Calculated properties

initially bare Si0.5Ge0.5(100), with buckled dimers (p(2×2)), after adsorbing 9.8 Br per nm², 1.23 nm² cell by r2SCAN+rVV10 (remark: a rebuilt layer, which a real surface needn't reach; from a provisional projection; one random arrangement of the alloy) -> ICOHP before modification, averaged over the intact back bonds between Ge and lifted surface Si bound to 3 added Br -5.01 eV, mean post-modification ICOHP of the unbroken back bonds to germanium for a lifted surface silicon atom bonded to 3 of the added bromine atoms -4.77 eV
amorphous SiO₂ surface with an OH density of 4.1 nm⁻², reaction [C4H12NSi]* + Ru(chd)(CO)3 → [C4H12NSi]Ru(chd)(CO)2* + CO (Ru(chd)(CO)3 = tricarbonyl(1,3-cyclohexadiene)ruthenium) at a full inhibitor layer of bis(dimethylamino)dimethylsilane (bound by SiMe2(NMe2)2 + H* → SiC4H12N* + C2H7N; 2.1 per nm²), 1.45 nm² cell by HSE06-D3(BJ)//r2SCAN+rVV10 (remark: not checked against measurements; one patch of a glass that a learned potential made; the separated products may be too high; the slab has a lower form) -> E(separated products) − E(separated reactants) 0.74 eV
ZnGaInO₄ (space group P2/m, no. 10), Ga-site vacancy, with its cations ordered, net spin 1 μB at charge 0 and 0 μB at charge -1 by HISS (remark: one charge is never the lowest (negative U); the same atoms are lower as another defect; this method missed its lab check) -> charge-state transition level (0/−1) referenced to the VBM 2.43 eV, charge-state transition level (0/−1) under the CBM 1.61 eV
diamond cubic Si (space group Fd-3m, no. 227), interstitial Re atom, in its lowest form at each charge by HSE06 hybrid DFT -> ΔEf (q = +1, EF = E_VBM) at a hydrostatic volume change ΔV/V0 = -1.5% 19 meV, ΔEf (q = +1, EF = E_VBM) at a hydrostatic volume change ΔV/V0 = +1.5% -15 meV, ΔE_form (-2% biaxial strain, (001) plane, q = +1, EF at VBM) 132 meV, ΔE_form (+2% biaxial strain, (001) plane, q = +1, EF at VBM) 149 meV, change in defect formation energy at -1% strain under uniaxial stress along [110], charge state +1, Fermi level at the VBM 80 meV, change in defect formation energy at +1% strain under uniaxial stress along [110], charge state +1, Fermi level at the VBM 32 meV
an isolated pair of neutral O atoms, lowest electronic state found, head-on collision, by centre-of-mass energy by scalar-relativistic r2SCAN (remark: not checked against measurements) -> minimum interatomic separation R_min in a collision at 3000 eV 0.1376 Å
beryllium-doped wurtzite Zn₀.₆₇Mg₀.₃₃O (16.7% of cation sites), stress-free, one quasi-random Zn24Mg16Be8O48 cell, uniform polarization reversal through the layered hexagonal structure by HSE06 on r2SCAN+rVV10 geometries -> computed E_gap (at the transition state) 3.7 eV
conversion of [GeF(OH)₅]²⁻ and HF to [GeF₂(OH)₄]²⁻ and H₂O in the aqueous phase by ωB97M-V/SMD//B3LYP-D4 with 12 explicit outer waters (remark: not checked against measurements, and ωB97M-V/SMD's mean absolute error on binding constants is 1.8 log units) -> decadic logarithm of Keq at 25 °C 6.2, standard Gibbs energy of reaction (ΔrG°) at 25 °C -35.1 kJ/mol
amorphous In-Ga-Zn oxide (In:Ga:Zn = 2:2:1), O atom (bonded to 2 In, 1 Ga and 1 Zn; 3.96 Å from the defect) at interstitial H (charge -1; as H on metal; nearest metals Ga at 1.7 Å, Zn at 1.8 Å, Zn at 2.7 Å, Ga at 3.0 Å and Ga at 3.1 Å) by r2SCAN meta-GGA (remark: such values missed their lab check; a learned potential made the glass; usually not the lowest form at this charge) -> ¹⁷O quadrupolar coupling constant C_Q 1.40 MHz, quadrupole asymmetry parameter η 0.71